Calculated properties

| Compound | Case | Method | Remark | Result |
|---|---|---|---|---|
| amorphous SiO<sub>2</sub> with 4.1 OH/nm² | reaction O-SiPh(OMe)2* + H2O → O-SiPh(OH)(OMe)* + MeOH (co-reactant's ligand exchange; following O-H* + SiPh(OMe)3 → O-SiPh(OMe)2* + MeOH; the grafted Si is bonded to one O of the surface), 1.45 nm² surface cell | RPBE//r2SCAN+rVV10 | not checked against measurements; one patch of a glass that a learned potential made | adsorption energy before reaction (negative if bound) -0.11 eV; reaction energy (from the separated reactants to the separated products) 0.17 eV; reaction energy (from the separated reactants to the separated products, at the best site found) -0.06 eV; reaction energy (from the separated reactants to the adsorbed products, before desorption) 0.32 eV; desorption energy of the gaseous product -0.15 eV |
| dimerized Si(100)-(2×1) with one terminal Si-H bond per dimer atom | etch step (*Si)2(*SiH)SiBr + HF(g) → (*Si)2SiBrF + *SiH2 (HF breaking the Si-Si dimer bond), 1.18 nm² surface cell | HSE06-D3(BJ)//r2SCAN+rVV10 with a ωB97M-V cluster correction | not checked against measurements | adsorption energy before reaction (negative if bound) -0.27 eV; reaction energy (from the separated reactants to the product) -1.29 eV |